{"compound": "B6P5As", "space_group": "Cm", "system": "P-site C (CP) (site 4 of 5), 1 in 15", "method": "GFN1-xTB (tight binding)", "calculated largest spacing between adjacent energy levels near the Fermi level [eV]": 1.858, "calculated energy of the lowest unoccupied state relative to the highest occupied state [eV]": 0.000}
{"compound": "Cd6Se5Te", "space_group": "P1", "system": "neutral Cd vacancy (site 6 of 6), 24-atom cell", "method": "MS2", "remark": "doubtful: the moment doesn't fit the electron count, so bands are partly filled on this k-mesh", "calculated largest spacing between adjacent energy levels near the Fermi level [eV]": 0.848, "calculated energy of the lowest unoccupied state relative to the highest occupied state [eV]": 0.000}